Simulation summary

Formula	Symmetry	Functional	Result
YBiO2Se	P21/m, monoclinic	r2SCAN shifted to the HSE06 gap with spin–orbit coupling	computed onset above band gap 0.31 eV; onset of direct absorption at 10 per μm 2.96 eV; direct absorption at 589 nm 0.00 per μm; efficiency of an ideal solar cell 0.5 μm thick by direct absorption 6.3 %
YScInAl	F-43m	r²SCAN	absorption of a small sphere in water (400 to 700 nm) 13 μm²/μm³; absorption of a small sphere in water (700 to 1350 nm) 3.6 μm²/μm³
Y4CNSe2	P2/m, monoclinic	r²SCAN	volume 19.5 Å³ per atom
La3NbO4Se2F2	Pnma, orthorhombic	r²SCAN	elastic constant (C44) 57.9 GPa; elastic constant (C55) 34.7 GPa; elastic constant (C66) 58.8 GPa